- (110) ordered Cd0.5Zn0.5Se surface (#122), top layer Se, then CdZn: r2SCAN+rVV10 isotropic surface stress f (tensile positive) 0.3 N/m
- (100) AlIrY surface (#62), top layer Y, then Al: DFT-r2SCAN isotropic surface stress f (tensile positive) 2.3 N/m
- Ni3Cu (Pm-3m), (111) surface, ending in Ni3Cu over Ni3Cu: DFT-r2SCAN isotropic surface stress f (tensile positive) 2.3 N/m
- (010) MoTa7 surface (#12), top layer MoTa7, then MoTa7: DFT-r2SCAN isotropic surface stress f (tensile positive) 2.7 N/m
- YRhSi (Pnma), (001) surface, ending in Y over Si: DFT-r2SCAN isotropic surface stress f (tensile positive) 2.0 N/m
- NbCl4 (niobium(IV) chloride) (#12), (001) surface, top layer 2 Cl, then Cl: r2SCAN+rVV10 isotropic surface stress f (tensile positive) -0.1 N/m
- (110) B20 RuGe surface, top layer Ge, then RuGe: DFT-r2SCAN isotropic surface stress f (tensile positive) 3.5 N/m
- InS (indium(II) sulfide) (#58), (110) surface, top layer S, then S and In: DFT-r2SCAN isotropic surface stress f (tensile positive) -0.3 N/m
- (103) Fe2NdSi2 surface (#139), top layer Fe, then Si: DFT-r2SCAN isotropic surface stress f (tensile positive) 0.5 N/m
- (10-10) Rh3Mg2Te surface (#164), top layer a half-occupied layer of RhTe, then MgRh: DFT-r2SCAN isotropic surface stress f (tensile positive) 2.4 N/m
- (110) Nowotny–Juza lithium zinc nitride surface, top layer LiZnN, then LiZnN: DFT-r2SCAN isotropic surface stress f (tensile positive) 1.2 N/m
- (0001) CuSrP surface (#194), top layer a half-occupied layer of Sr, then CuP: DFT-r2SCAN isotropic surface stress f (tensile positive) 0.8 N/m
- (110) Mg6Ge2Si surface (#71), top layer 3 Mg, then Ge2Si: DFT-r2SCAN isotropic surface stress f (tensile positive) 0.6 N/m
- B19 MoIr (Pmma), (001) surface, ending in Ir over Mo: DFT-r2SCAN isotropic surface stress f (tensile positive) 3.7 N/m
- (100) Bi2Mn2Ca surface (#11), top layer Ca, then 2 Bi: DFT-r2SCAN isotropic surface stress f (tensile positive) 0.2 N/m
- CaLa2Se3 (P-3m1), (10-10) surface, ending in Se (out of LaSe) over La (out of LaSe) and CaSe: r2SCAN+rVV10 isotropic surface stress f (tensile positive) 0.4 N/m
- YPt5Al2 (I4/mmm), (101) surface, ending in half a plane of Pt over Pt and Al: DFT-r2SCAN isotropic surface stress f (tensile positive) 1.8 N/m
- Ti3AlC (Pm-3m), (111) surface, ending in half a plane of C over Ti3Al: DFT-r2SCAN isotropic surface stress f (tensile positive) 1.5 N/m
- (110) AuCu3-type Sn3Y surface, top layer a half-occupied layer of Sn, then YSn: DFT-r2SCAN isotropic surface stress f (tensile positive) 1.3 N/m
- NbMo7 (P4/mmm), (001) surface, ending in half a plane of NbMo over 2 Mo: DFT-r2SCAN isotropic surface stress f (tensile positive) 2.1 N/m
- (010) monoclinic copper germanium sulphide surface, top layer a half-occupied layer of Cu2S2, then CuGeS2: DFT-r2SCAN isotropic surface stress f (tensile positive) -0.3 N/m
- (10-10) Ta3FeS6 surface (#182), top layer a half-occupied layer of Ta2S4, then FeTa2S4: DFT-r2SCAN isotropic surface stress f (tensile positive) -0.1 N/m
- MnSnF4 (P-1), (001) surface, ending in Sn over 2 F: r2SCAN+U isotropic surface stress f (tensile positive) -0.3 N/m
- (100) FeSc2Ge2 surface (#12), top layer Ge, then Sc and Ge: DFT-r2SCAN isotropic surface stress f (tensile positive) 0.6 N/m
- NiPdSi (P-62m), (10-10) surface, ending in Pd over Si: DFT-r2SCAN isotropic surface stress f (tensile positive) 0.9 N/m
- UO2(SeO3) (uranyl selenite) (#11), (10-1) surface, top layer Se (out of O2Se), then 2 O, 2 O (out of O2Se) and O: r2SCAN+rVV10 isotropic surface stress f (tensile positive) 0.4 N/m
- perovskite SrIrO3 (Pnma), (001) surface, ending in half a plane of Sr2Ir2 over O: DFT-r2SCAN isotropic surface stress f (tensile positive) 0.3 N/m
- (10-2) Sm2OS2 surface (#14), top layer S, then Sm: DFT-r2SCAN (remark: 4f levels left out) isotropic surface stress f (tensile positive) 1.0 N/m
- (114) Pd7Fe surface (#139), top layer Pd7Fe, then Pd7Fe: DFT-r2SCAN isotropic surface stress f (tensile positive) 2.2 N/m
- Ba2NH (barium hydride nitride) (#166), (10-14) surface, top layer Ba, then NH: DFT-r2SCAN isotropic surface stress f (tensile positive) 0.8 N/m
- (103) IrTbGe2 surface (#71), top layer TbGe2, then 2 Ge: DFT-r2SCAN isotropic surface stress f (tensile positive) 1.7 N/m
- TbVB4 (Pbam), (211) surface, ending in TbVB4 over TbVB4: DFT-r2SCAN isotropic surface stress f (tensile positive) 1.9 N/m